First-principles data

PBEsol ΔSCF on r2SCAN+rVV10 geometries predicts that a C atom (in a molecule with no bond to the surface; bonded to H, 2 C and Ru; C-C 1.44 to 1.52 Å, C-Ru 2.16 Å; one of 4 alike) of intact adsorbed (benzene)(1,3-cyclohexadiene)ruthenium on (101) surface of α-cristobalite SiO2 with a single-silanol density of 4.9 nm⁻² (coverage 0.61 per nm²) (remark: its lab check passed, but had no case like this) has a core-level C 1s binding energy (from the vacuum level of the adsorbate-free surface, calibrated to one measured line) of 289.56 eV.